Task: estimate the DFT (LDA) result for GeGa2Te4 (space group R3m) (+0.8% biaxial strain in the (0001) plane).
Answer: volume 26.0 Å³/atom